Calculated properties

The reaction [C3H3N2]* + Ru(tmm)(CO)3 → [C3H3N2]Ru(tmm)(CO)2* + CO (Ru(tmm)(CO)3 = tricarbonyl(trimethylenemethane)ruthenium) at a full inhibitor layer of imidazole (bound by imidazole → C3H3N2* + ½ H2; 6.1 per nm²), less one molecule per cell, on pristine Cu(111) (1.48 nm² cell) was studied in r2SCAN+rVV10 (remark: a spectator ligand has slipped on or left its metal; an unconfirmed saddle), where its reacting Ru-N distance at the transition state equals 2.17 Å and its reacting Ru-C distance at the transition state equals 2.80 Å.